DFT results

Crystal	Case	Method	Remark	Result
AlN(0001) with every outermost Al atom capped, 75% by NH2 and 25% by NH3	reaction N-H* + Ru(PhEt)(Et-chd) → N-Ru(PhEt)(Et-chd·H)* (Ru(PhEt)(Et-chd) = (1-ethyl-1,4-cyclohexadiene)(ethylbenzene)ruthenium), 1.00 nm² supercell	HSE06-D3(BJ)//r2SCAN+rVV10	not checked against measurements; includes a surface proton's move; the polar slab has an unscreened field	E(adsorbed products) − E(separated reactants) 1.64 eV
the reaction CF3CCHC(CF2)O* → CF2CCHC(CF2)O* + F* on Al-terminated θ-CuAl2(001)	-	RPBE//rev-vdW-DF2	not checked against measurements	energy change of the surface reaction, each species adsorbed on its own -1.37 eV
*CH2NH → *CHNH + *H over Cu(111)	-	r2SCAN+rVV10//rev-vdW-DF2	not checked against measurements	energy change of the surface reaction, each species adsorbed on its own 0.23 eV
non-crystalline TiO2 with 4.1 surface OH groups per square nanometer	reaction [C6H6N]* + Ru(tmm)(CO)3 → [C6H6N]Ru(tmm)(CO)2* + CO (Ru(tmm)(CO)3 = tricarbonyl(trimethylenemethane)ruthenium) at a full inhibitor layer of aniline (bound by aniline + OH* → C6H6N* + H2O; 2.7 per nm²), less one molecule per cell,, 1.46 nm² supercell	rev-vdW-DF2//r2SCAN+rVV10	not checked against measurements; one patch of a glass that a learned potential made	E(adsorbed products) − E(separated reactants) 0.46 eV; ΔE, separated reactants → separated products 0.58 eV
CH3CH(CH3)NCHCH3(ads) → CH3CH(CH3)NCCH3(ads) + H(ads) on NiSi(111) with mixed Ni/Si termination	-	optB88-vdW//rev-vdW-DF2	not checked against measurements	energy change of the surface reaction, each species adsorbed on its own -0.13 eV
otherwise H-covered Si(110)	reaction Br* + H* → HBr(g) (recombinative desorption) at two bonded surface atoms (Si-Br and Ge-H), 1.25 nm² cell	HSE06-D3(BJ)//r2SCAN+rVV10 with a ωB97M-V cluster correction	not checked against measurements	ΔE_rxn (separated products) 2.82 eV; pre-desorption reaction energy (to adsorbed products) 2.44 eV; E_des (product) 0.39 eV
the reaction CCHCHCCHCC* → CHCCHCC* + CHC* on Mo(110)	-	r2SCAN+rVV10//rev-vdW-DF2	not checked against measurements	energy change of the surface reaction, each species adsorbed on its own -0.67 eV
the reaction SiCl3OC(CH3)(CHC(CH3)(O))* → SiCl2OC(CH3)(CHC(CH3)(O))* + Cl* on Si-terminated PtSi(011) (axes b < a < c)	-	RPBE//rev-vdW-DF2	not checked against measurements; a lower, chelated state may have been missed	energy change of the surface reaction, each species adsorbed on its own -1.13 eV
surface reaction SiH2OC(CH3)(CHC(CH3)(O))(ads) → acac(ads) + SiH2(ads) on MnP-type RhSi(011) with Si termination (lattice parameters b < a < c)	acac: acetylacetonate	rev-vdW-DF2	not checked against measurements	energy change of the surface reaction, each species adsorbed on its own 0.74 eV
clean Ru(10-10)	etch step HBr(g) → Br (on 2 Ru) + H (on 3 Ru) (HBr breaking its H-Br bond), 0.92 nm² surface cell	RPBE//r2SCAN+rVV10	not checked against measurements; its electronic state is in doubt; r2SCAN+rVV10's magnetism here may be an artefact	reaction energy from the separated reactants to the product -1.86 eV
BPSG (Si28B6P4O75 model, Si:B:P = 14:3:2)	reaction B-O + HCl → B-Cl + H-O of one molecule with one B-O bond, lowest obtained in a survey of bonds of the same type	r2SCAN on r2SCAN+rVV10 geometries	the same calculation in r2SCAN+rVV10 missed its lab check on reaction energies; the glass is a bond-switching model; the attacked bond doesn't fully break	ΔEr with respect to the isolated gas molecule and the empty glass host (exothermic if < 0) -0.21 eV
*CH3N(CH2)NH2 → *CH3N(CH)NH2 + *H over Co(0001)	-	r2SCAN+rVV10//rev-vdW-DF2	not checked against measurements	energy change of the surface reaction, each species adsorbed on its own -0.09 eV
Ni(CH2CHCH2)2* dissociation into Ni(CH2CHCH2)* and CH2CHCH2* on the Al/Ni-terminated NiAl(110) surface	-	optB88-vdW//rev-vdW-DF2	this method puts whole depositions too far uphill	energy change of the surface reaction, each species adsorbed on its own -0.46 eV
amorphous Si3N4 with 4.3 NH2 and 4.3 NH per nm²	reaction Ru(tmm)(CO)3 → Ru(tmm)(CO)2* + CO (Ru(tmm)(CO)3 = tricarbonyl(trimethylenemethane)ruthenium) at a full inhibitor layer of methanesulfonic acid (bound by MeSO3H + NH2* → CH3SO3* + NH3; 3.4 per nm²), less one molecule per cell,, 1.16 nm² cell	optB88-vdW//r2SCAN+rVV10	not checked against measurements; its edge-sharing tetrahedra may be unusually reactive; one patch of a glass that a learned potential made; the slab has a lower form	E(adsorbed products) − E(separated reactants) 0.35 eV; ΔE, separated reactants → separated products 0.58 eV
reaction Ti(CH3)2(Cp)* → Ti(CH3)(Cp)* + CH3* on Si-terminated C49-TiSi2(021) (axes a < c < b)	-	RPBE//rev-vdW-DF2	this method puts whole depositions too far uphill	energy change of the surface reaction, each species adsorbed on its own -1.14 eV
clean Rh(111)	reaction C5H5* → C5H4* + H* (ligand's decomposition on a metal; following CpH → C5H5* + H), 0.99 nm² surface cell	r2SCAN+rVV10	not checked against measurements; r2SCAN+rVV10's magnetism here may be an artefact	reaction energy 0.66 eV
reaction Al(CH3CH(CH2)CH3)2(EtCp)* → Al(CH3CH(CH2)CH3)2* + (EtCp)* on Al/Ir-terminated IrAl(110)	-	RPBE//rev-vdW-DF2	this method puts whole depositions too far uphill	energy change of the surface reaction, each species adsorbed on its own -0.42 eV
non-crystalline SiO2 with 4.1 surface OH groups per square nanometer	reaction [C2F3O2]* + Ru(EtCp)2 → EtCp* + [C2F3O2]Ru(EtCp) (Ru(EtCp)2 = bis(ethylcyclopentadienyl)ruthenium) at a full inhibitor layer of CF3COOH (bound by CF3COOH + OH* → C2O2F3* + H2O; 3.4 per nm²), less one molecule per cell,, 1.45 nm² supercell	optB88-vdW//r2SCAN+rVV10	not checked against measurements; one patch of a glass that a learned potential made; the separated products may be too high; the slab has a lower form	ΔE, separated reactants → separated products 2.47 eV
Si(100)-(2×1) passivated with one H per dimer atom (two per dimer)	etch step (*Si)2(*SiH)SiH + F2(g) → (*Si)2SiHF + *SiHF (F2 breaking the Si-Si dimer bond), 1.18 nm² surface cell	r2SCAN+rVV10	not checked against measurements	reaction energy from the separated reactants to the product -7.86 eV; reaction energy relative to the separated reactants, at the most favorable site found -7.94 eV
the reaction Ti(CH3CH(CH3)O)2(NH)* + H* → Ti(CH3CH(CH3)O)(NH)* + CH3CH(CH3)OH* on N/Ti-terminated TiN(100)	-	rev-vdW-DF2	this method puts whole depositions too far uphill	energy change of the surface reaction, each species adsorbed on its own 1.38 eV
surface decomposition of CHOH* to HCO* + H* on the Al termination of RuAl(100)	-	RPBE//rev-vdW-DF2	not checked against measurements	energy change of the surface reaction, each species adsorbed on its own -0.87 eV
reaction Ir(acac)3* → Ir(CH3C(O)CHC(CH2)O)(acac)2* + H* on Si-terminated IrSi(011) (axes b < a < c)	acac: acetylacetonate	rev-vdW-DF2	this method puts whole depositions too far uphill	energy change of the surface reaction, each species adsorbed on its own -1.39 eV
otherwise hydrogen-terminated Ge(001) 2x1 surface	reaction SiH2Cl* + H* → SiH2* + HCl(g) (elimination from an adsorbed fragment; the group's Cl leaves with the other site's H) at neighbouring atoms of two dimers in one row (Ge-SiH2Cl and Ge-H), 2.56 nm² surface cell	RPBE//r2SCAN+rVV10	not checked against measurements	reaction energy to infinitely separated products (best site among those sampled) 1.44 eV
non-crystalline Ta2O5 with 4.7 surface OH groups per square nanometer	reaction [C6H6N]* + MoO2Cl2 → Cl* + [C6H6N]MoO2Cl at a full inhibitor layer of aniline (bound by aniline + OH* → C6H6N* + H2O; 3.9 per nm²), less one molecule per cell,, 1.27 nm² supercell	HSE06-D3(BJ)//r2SCAN+rVV10	not checked against measurements; in the adsorbed product the ligand only bridges to the surface; one patch of a glass that a learned potential made; the slab has a lower form	E(adsorbed products) − E(separated reactants) -0.61 eV
a-Si:H (10% H, H12Si108 cell)	reaction Si-Si + NH3 → Si-NH2 + H-Si of one molecule with one Si-Si bond, at one 2.48 Å bond picked for a low transition state, with the attacked Si bonded to 1 H and 3 Si, and the leaving Si to 4 Si at angles of 101°, 118° and 126° to the bond	r2SCAN on r2SCAN+rVV10 geometries	the same calculation in r2SCAN+rVV10 missed its lab check on reaction energies; a learned potential made the glass; some cells of the glass have a lower form	ΔEr with respect to the isolated gas molecule and the empty glass host (exothermic if < 0) -0.40 eV
non-crystalline HfO2 with 6.7 surface OH groups per square nanometer	reaction [C2H5O]* + HfCp(NMe2)3 → NMe2* + [C2H5O]Hf(C5H5)(NMe2)2 (HfCp(NMe2)3 = (cyclopentadienyl)tris(dimethylamido)hafnium) at a full inhibitor layer of ethanol (bound by EtOH + OH* → C2H5O* + H2O; 5.9 per nm²), less one molecule per cell,, 1.19 nm² supercell	HSE06-D3(BJ)//r2SCAN+rVV10	not checked against measurements; in the adsorbed product the ligand only bridges to the surface; one patch of a glass that a learned potential made	E(adsorbed products) − E(separated reactants) 1.56 eV
CH2NC* dissociation into CH2* and CN* on the Co/Si-terminated CoSi(100) surface	-	optB88-vdW//rev-vdW-DF2	not checked against measurements	energy change of the surface reaction, each species adsorbed on its own -0.01 eV
the reaction MoONCl3* → MoOCl3* + N* on Mo/N-terminated β-Mo2N(001)	-	optB88-vdW//rev-vdW-DF2	this method puts whole depositions too far uphill	energy change of the surface reaction, each species adsorbed on its own -1.35 eV
non-crystalline Al2O3 with 7.2 surface OH groups per square nanometer	reaction SiMe3Cl → SiC3H9* + Cl* (SiMe3Cl = chlorotrimethylsilane), 1.11 nm² supercell	optB88-vdW//r2SCAN+rVV10	not checked against measurements; one patch of a glass that a learned potential made; the slab has a lower form	E(adsorbed products) − E(separated reactants) -0.98 eV
bare W(110)	reaction [O]* + Mo(CO)6 → [O]Mo(CO)5* + CO at a full inhibitor layer of CF3COOH (bound by CF3COOH → C2OF3* + O* + ½ H2; 3.4 per nm²), less one molecule per cell,, 1.48 nm² cell	rev-vdW-DF2//r2SCAN+rVV10	not checked against measurements	ΔE, separated reactants → separated products 0.02 eV
surface decomposition of MoOI* to MoO* + I* on the Si termination of Mo3Si(110)	-	optB88-vdW//rev-vdW-DF2	this method puts whole depositions too far uphill	energy change of the surface reaction, each species adsorbed on its own 0.56 eV
the reaction Ir(acac)(CO)2* + O* → Ir(acac)(CO)* + CO2* on Ir(111)	acac: acetylacetonate	rev-vdW-DF2	this method puts whole depositions too far uphill	energy change of the surface reaction, each species adsorbed on its own 0.73 eV